K3Er3ZrS8 (R-3m)
functional: r2SCAN+rVV10
unsigned quadrupole coupling constant (QCC) of Zr: 4.83 MHz
Zr NQR frequency ν_NQR (highest line): 1.45 MHz

InPuBr4 (C2/c)
functional: HSE06
theoretical smallest direct gap: 2.51 eV

Hf6WSb2 (P-62m)
functional: r2SCAN
electron occupation of the 5p subshell per antimony atom: 3.6
centre of gravity of the occupied Sb 5p states with respect to the Fermi energy: -3.92 eV

CsSnSeS2 (P-1)
functional: r2SCAN
r2SCAN-calculated gap in the absence of spin-orbit effects: 1.79 eV

CoTi3S6 (P-31c)
functional: r2SCAN
net magnetization: 0.00 Bohr magnetons per atom
measured: CoTi3S6 (phase not stated): saturation moment per atom 0.05 μB (saturation moment, per intercalated metal atom)

Zr3Pd2Zn4 (Cccm)
functional: r2SCAN
free-carrier plasma energy without interband screening: 3.75 eV
lowest of the three principal unscreened plasma energies: 2.26 eV
lowest-energy plasmon: 14.24 eV
quasi-static Q_LSPR (−ε_1/ε_2) at 633 nm: 0.37
percentage of solar radiation absorbed by an opaque slab: 37 %
T_vis of a 10 nm film: 20 %

PuWN3 (R3c)
functional: HSE06
theoretical smallest direct gap: 1.34 eV

LaMg2Pd (Cmcm)
functional: r2SCAN
C_abs/V of a small sphere in water (400–700 nm): 22 μm²/μm³
C_abs/V of a small sphere in water (700–1350 nm): 5.1 μm²/μm³

BaSrAg2S2F2 (P4mm)
functional: r2SCAN
principal component of the electric field gradient at the silver site: 1.33 ×10²¹ V/m²
silver electric field gradient (EFG) asymmetry parameter: 0.35
principal component of the electric field gradient at the barium site: -0.012 ×10²¹ V/m²
barium electric field gradient (EFG) asymmetry parameter: 0.00
unsigned quadrupole coupling constant (QCC) of Ba: 0.066 MHz
Ba NQR frequency ν_NQR (highest line): 0.033 MHz

La2Rh3Al (R-3m)
functional: r2SCAN
bulk modulus B: 117 GPa

Sr6YGa(BO3)6 (R-3)
functional: r2SCAN
energy spacing of the two uppermost valence bands: 0.00 eV

RuZn3 (I4/mmm)
functional: r2SCAN
formation energy per atom: -0.11 eV atom⁻¹